With GGA-PBEsol, we obtain for barium strontium tungsten oxide (BaSr₂W₂O₉) in R3m, No. 160 (remark: doubtful: the cell and its end members may not have kept one structure) an energy of mixing from Ba3W2O9 and Sr3W2O9 in the R-3m structure of 3.471 meV/atom.